Compound	Space group	System	Functional	Remark	top zone-centre optical mode [cm⁻¹]
BaBO₃	P1	-	r2SCAN	without LO-TO splitting	1423
GeSi2	I41/amd	-	r2SCAN	without LO-TO splitting	489
In₂B₂AsSb₃	P4̄m2	-	PET-OMAD-S (machine-learned potential)	without LO-TO splitting	525
InAl₇N₅AsP₂	Pm	-2% uniaxial strain along [010]	PBEsol	without LO-TO splitting	710